Computed values

Task: estimate the MACE-MPA-0 (machine-learned potential) result for the (0 0 1) facet of Mg3Zn9Al2 intermetallic (No. 71) (11.7 Å film).
Answer: specific surface energy 0.71 J/m2

Q: What does DFT (PBEsol) give for the (11-20) facet of manganese molybdenum phosphide (MnMoP2) (No. 194) (8.0 Å film) (remark: doubtful)?
A: The specific surface energy is 2.39 J/m2.

Q: What does DFT-LDA give for the (1 1 0) facet of CrIrGa2 intermetallic (No. 225) (8.5 Å film) (remark: doubtful: it includes the strain energy of another functional's geometry)?
A: The specific surface energy is 1.68 J/m2.

Q: What does HSE06 hybrid DFT give for the (11-20) facet of CoPtNi3 intermetallic (No. 160) (3.9 Å film) (remark: doubtful: it includes the strain energy of another functional's geometry)?
A: The specific surface energy is 1.73 J/m2.

Task: estimate the r2SCAN+D3(BJ) result for the (1 1 0) facet of Hf4MoPd intermetallic (No. 123) (9.4 Å film).
Answer: specific surface energy 2.22 J/m2

Q: What does HSE06 hybrid DFT give for the (0 0 1) facet of Mg3RhGa2 intermetallic (No. 71) (7.7 Å film) (remark: doubtful: it includes the strain energy of another functional's geometry)?
A: The specific surface energy is 0.77 J/m2.

Q: What does r2SCAN meta-GGA give for the (1 1 0) facet of Y2RuNi intermetallic (No. 123) (11.9 Å film) (remark: doubtful: it includes the strain energy of another functional's geometry)?
A: The specific surface energy is 1.55 J/m2.

Task: estimate the HSE06 hybrid DFT result for the (1 0 1) facet of CrIr intermetallic (No. 123) (8.6 Å film) (remark: doubtful: it includes the strain energy of another functional's geometry).
Answer: specific surface energy 2.70 J/m2